First-principles data

* TiVGeSi3 [C2, no. 5]: SCAN (remark: doubtful: it includes the strain energy of another functional's geometry) ΔH_f -0.41 eV/atom
* HfNbCN [P-6m2, no. 187]: PBEsol ΔH_f -0.99 eV/atom